Computed values

At the HSE06@PBE level, Ga2Al2GeO8 (C2/m) (at 6 GPa) shows a calculated minimum direct band gap of 5.249 eV.
According to revTPSS, trigonal ordered Ga0.5Al0.5N (#156) (biaxial ε∥ = -1%, (0001) plane) has a calculated minimum direct band gap of 2.663 eV.
According to r²SCAN, monoclinic ZnCdBi4O12 (#6) (remark: doubtful: the gap is so narrow that the bands may be crossed or inverted) has a calculated minimum direct band gap of 0.140 eV.
At the PBE level, tetragonal RbH8InN4 (#85) (ε_biax = +1.5% in the (001) plane, all other strains zero) shows a calculated minimum direct band gap of 2.775 eV.
At the PBEsol+D3(BJ) level, chalcopyrite ZnSiAs2 (I-42d) shows a calculated minimum direct band gap of 1.032 eV. As measured, it has a smallest direct gap of 2.13 eV (300 K, A transition, electroreflectance).
According to HSE06@PBE, a sheet of W2Se3S (-1% biaxial strain in its plane) has a calculated minimum direct band gap of 2.146 eV.
According to HSE06@PBE, orthorhombic ordered Mg0.75Zn0.25O (#44) (under uniaxial strain of +1% in the [100] direction) has a calculated minimum direct band gap of 4.295 eV.
According to r²SCAN+rVV10, monoclinic SnSi5 (#11) (ε_biax = +2% in the (001) plane, all other strains zero) has a calculated minimum direct band gap of 0.504 eV.
At the HSE06@PBE level, trigonal CdZn5S5Se (#156) (biaxial ε∥ = +1.6%, (10-10) plane) shows a calculated minimum direct band gap of 1.985 eV.
According to PBEsol, monoclinic Sc5GaN6 (#12) has a calculated minimum direct band gap of 0.741 eV.
At the PBEsol level, orthorhombic CaPbZr2O6 (#38) (pressurized to 4 GPa) shows a calculated minimum direct band gap of 3.192 eV.
According to rev-vdW-DF2, a sheet of Ge2SeTe (-2% uniaxial strain in its plane, at right angles to a shortest lattice vector) has a calculated minimum direct band gap of 0.668 eV.